α-cristobalite SiO2(101) with 4.9 single silanols per nm², N atom (in C12H31AlN3; bonded to H, 2 C and Al; donating an H bond to O) of reacted Al(NEt2)3 (turned into C12H31AlN3 (with H from the slab, on O)), coverage 0.61 per nm²
functional: r²SCAN+rVV10
remark: other products may be lower
r(N-H): 1.02 Å
minimum bond distance r_min(N–C): 1.49 Å
max. N-C bond distance: 1.51 Å
r(N-Al): 2.03 Å
donated H-bond length (H···O): 2.19 Å
vertical distance above the highest heavy atom of the adsorbate-free surface: 1.4 Å

heavily doped GaAs (F-43m) with 3.7% substitution of As by Ge ([Ge] = 8.1×10²⁰ cm⁻³), periodic dopants in charge state q = 0, undoped lattice parameters from r2SCAN, w/o SOC
functional: r²SCAN
remark: not checked against measurements
number of mobile holes per impurity atom: 1

4H-SiC, Cu_Si center, 4H polytype, charge +1, spin 1, on the hexagonal site of Si, about C1 symmetry, nucleus: Si with 4 C at 1.88 to 1.89 Å, 1.88 Å from the atom with the most spin
functional: HSE
remark: the isotropic part lacks core polarization
²⁹Si isotropic hf coupling (Axx + Ayy + Azz)/3: 10.4 MHz
²⁹Si anisotropic hyperfine parameter b (with A∥ = a + 2b): -0.31 MHz

cubic RuAl [Pm-3m], vacancy-mediated lithium diffusion, substitutional on the Ru site, paired with a Ru vacancy, chemical potentials limited by the elemental phases or spontaneous vacancy formation, competing compounds neglected
functional: PBEsol on r²SCAN geometries
remark: the same calculation in r2SCAN missed its lab check; an upper bound; diffusion in real samples may be far faster
diffusion activation energy at the equilibrium vacancy concentration under Ru-rich conditions: 3.94 eV
diffusion activation energy at the equilibrium vacancy concentration under Al-rich conditions: 2.69 eV

free pair of neutral titanium and gallium atoms, lowest electronic state found, head-on collision, vs. center-of-mass energy
functional: scalar-relativistic MP2
remark: not checked against measurements
minimum approach distance at an energy of 1000 eV: 0.525 Å
minimum approach distance at an energy of 3000 eV: 0.3643 Å

the reaction AlH(N(CH3)3)* → Al(N(CH3)3)* + H* on Al-terminated Al3Ti(110)
functional: r²SCAN+rVV10//rev-vdW-DF2
remark: this method puts whole depositions too far uphill
reaction energy with each species adsorbed separately: 0.10 eV

gaseous Sn(CH2tBu)Cl3, name: trichloro(neopentyl)tin
functional: ωB97M-V without VV10//ωB97X-D3(BJ)
remark: not checked against measurements
isotropic static electronic polarizability: 21.1 Å^3

solid Al2(C7H10F6NO2)2(Me)4 (C7H10F6NO2 has SMILES COCCNCC([O-])(C(F)(F)F)C(F)(F)F), hypothetical molecular crystal built by substitution into the In analogue's structure, P21/c, 2 f.u. per primitive cell
functional: r²SCAN+rVV10//rev-vdW-DF2
remark: the same calculation in rev-vdW-DF2 missed its lab check on differences between like compounds; melting and decomposition are ignored
common logarithm of the equilibrium vapor pressure in Pa at 0 °C: -4.0
common logarithm of the equilibrium vapor pressure in Pa at 25 °C: -2.1
common logarithm of the equilibrium vapor pressure in Pa at 50 °C: -0.5
common logarithm of the equilibrium vapor pressure in Pa at 100 °C: 2.0
temperature at which the vapour pressure of the solid reaches 1 Torr: 376 K

CF4 adsorbed on β-Si3N4(0001) with 6.0 NH2 and 6.0 NH per nm², coverage 0.67 per nm², intact
functional: r²SCAN+rVV10
total Bader charge summed over the adsorbate atoms, net of nuclear charge: -0.03 e
vacuum level shift upon adsorption: 0.08 eV

AlH₂F on W(110)
functional: RPBE//rev-vdW-DF2
remark: the same calculation in rev-vdW-DF2 missed its lab check; some starts fell apart, so it may be short-lived
energy of adsorption (negative = exothermic): -2.87 eV
formation energy, ΔE_form, using solid Al, HF gas and H₂ gas as references: -3.29 eV

solid Ru(C16H36Si4)(CO)3 (C16H36Si4 has SMILES C[Si](C)(C)C1=C([Si](C)(C)C)C([Si](C)(C)C)=C1[Si](C)(C)C), crystalline molecular solid, P21/c symmetry, primitive-cell Z = 4
functional: rev-vdW-DF2
mean r(Ru–C): 2.076 Å
shortest non-bonded C...H distance between molecules: 2.82 Å
shortest non-bonded O...H distance between molecules: 2.58 Å
minimum intermolecular H–H distance: 2.32 Å

bromine abstraction from adsorbed Al(N(CH₃)₂)2Br by the aluminum/scandium-terminated (111) face of Al₃Sc to leave Al(N(CH₃)₂)2 and Br on the surface
functional: harmonic transition-state theory on r²SCAN+rVV10//rev-vdW-DF2
remark: the same calculation in rev-vdW-DF2 missed its lab check on barriers
200 °C forward rate constant, log10(k/s⁻¹): 10.5
300 °C forward rate constant, log10(k/s⁻¹): 11.1
400 °C forward rate constant, log10(k/s⁻¹): 11.6
log10(k_rev/s⁻¹) at 300 °C, per site at unit coverages: 8.8
log₁₀ of the surface reaction probability per collision from the gas phase at 300 °C: 0.0

a-HfO₂ slab with 6.7 surface OH per nm², reaction O-H* + RuCp2 → O-Ru(C5H5)* + CpH (RuCp2 = bis(cyclopentadienyl)ruthenium), supercell area of 1.19 nm²
functional: r²SCAN+rVV10
remark: not checked against measurements; one patch of a glass that a learned potential made
reaction energy from the separated reactants to the adsorbed products: 0.28 eV
reaction energy to the fully separated products, referenced to the separated reactants: 1.52 eV
ΔE_rxn (separated reactants → separated products, surface annealed): 1.27 eV
gaseous product desorption energy: 1.24 eV

diamond cubic Si [Fd-3m], Nᵢ center, defect charge of +1
functional: r²SCAN
remark: such values missed their lab check; one k-point can split like atoms by about 0.3 eV; the frozen core may make Si's shifts 10 to 20% too large
initial-state ΔBE(Si 2p) vs. defect-free crystal (single atom at r = 1.7 Å from defect center): 1.40 eV
average change in silicon 2p binding energy from its perfect-crystal value for 2 atoms 1.8 Å from the defect center (initial-state approximation): 1.03 eV
average change in silicon 2p binding energy from its perfect-crystal value for 4 atoms 3.3 Å from the defect center (initial-state approximation): 0.15 eV
average change in silicon 2p binding energy from its perfect-crystal value for 2 atoms 3.4 Å from the defect center (initial-state approximation): 0.35 eV
initial-state Si 2p core-level binding energy shift relative to the pristine crystal, averaged over 2 atoms at 3.7 Å from the defect center (lower value of 2 inequivalent site types at that distance): 0.18 eV
Si 2p BE(defective) − BE(pristine), initial state only, 2-atom mean for the higher-valued of 2 kinds of site at 3.7 Å from the defect centre: 0.57 eV

gaseous InH(OH)2, name: hydridodihydroxoindium
functional: ωB97M-V//ωB97X-D3(BJ)
remark: not checked against measurements
vertical ionisation energy (VIE): 10.92 eV
IP_ad (cation rearranges during geometry optimization): 7.46 eV
adiabatic electron affinity Eea: 0.83 eV
vertical photodetachment energy of the anion: 1.82 eV

As substituting for the Si atom at a dangling-bond site (three O back bonds) near the interface between SiO₂ and the polar faces of 4H-SiC, depth 4.6 Å in a-SiO₂ from interface 1, on Si-face 4H-SiC (0001)
functional: HISS
remark: one site in one model; shallow levels aren't counted
charge state stable throughout the bandgap of 4H-SiC: 0.00 e

the gas-phase dissociative ionization e⁻ + AlMe(OSiH3) → AlMe + SiH3O⁺ (rearranged) + 2 e⁻
functional: ωB97M-V//ωB97X-D3(BJ)
remark: not checked against measurements
thermodynamic threshold (T = 0 K): 10.23 eV

Heusler LuCu₂In [Fm-3m], r2SCAN-optimized geometry
functional: r²SCAN+SOC + Boltzmann transport with a constant mean free path
remark: the same calculation in r2SCAN missed its lab check; the mean Hall coefficient's sign depends on the scattering that is assumed
weak-field ordinary Hall coefficient at 295 K: 0.782 ×10⁻¹⁰ m³/C

clean monoclinic ZrO₂(-111), ordered monolayer of the carboxylic acid C7H6O2 (R-COOH → RCOO* + H*, R = phenyl, H* on a surface anion)
functional: optB88-vdW on rev-vdW-DF2 geometries
remark: this kind of calculation missed its lab check
more stable of the coverages 2.25 and 4.51 by energy per molecule: 2.25 molecules/nm²

oxygen-deficient Al-doped rutile TiO₂ (2 Ti-site Al and 1 O vacancy in 16 f.u.), lowest arrangement found, (110) film at -1% biaxial strain, space group Fmm2, the ideal rutile cell's axes a ≤ b, single domain at 0 K and fixed strain
functional: r²SCAN+rVV10 with PBEsol's Born charges and ε∞
remark: this method missed its lab check; the rutile cell can't hold a distortion that may lower it; functionals disagree on how polar it is; for one orientation of the dopants; the cell is polar, so this may be a frozen ferroelectric's response; undoped rutile TiO2 comes out much too soft
lowest eigenvalue of ε(0): 43.7
intermediate principal component of the diagonalized static dielectric tensor: 105
ε_static (largest eigenvalue): 192

gas-phase reaction GaMe2(NHtBu) → GaMe2(NH2) + Me2C=CH2
functional: r²SCAN-D4//PBE0-D3(BJ)
remark: not checked against measurements
reaction enthalpy at 298 K: 59.3 kJ mol⁻¹

free pair of neutral neon and krypton atoms, lowest electronic state found, unrestricted calculation
functional: scalar-relativistic r²SCAN
number of excess majority-spin electrons at a distance of 2.8 Å: 0.00
number of excess majority-spin electrons at a distance of 3 Å: 0.00

a Zn vacancy with added H near the interface of amorphous HfO2 on amorphous InGaZn4O7, 2.2 Å into the amorphous InGaZn4O7 from interface 1
functional: HSE
remark: one site in one model; the passivant doesn't stay bonded at the defect; the defect moves or rebonds away from this site
net spin moment of the cell at charge +3: 0.00 Bohr magnetons
closest-neighbor bond length of the H atom, to O, charge state +3: 1.002 Å
q_IAO(H), charge state +3: 0.36 e

pristine surface of amorphous InGaZnO₄, surface O atom (bonded to Ga, Zn and In, and to Zr of the adsorbate; 1.7 Å below the adsorbate-free surface's top heavy atom) beside intact adsorbed ZrCl4, at a coverage of 0.86/nm²
functional: HSE06 ΔSCF on r²SCAN+rVV10 geometries
remark: its lab check passed, but had no case like this; one small patch, and a learned potential made the glass
O 1s binding energy (referenced to the vacuum level of the adsorbate-free surface, calibrated to one measured line): 536.46 eV
EB(O 1s) − EB(substrate O 1s): 0.41 eV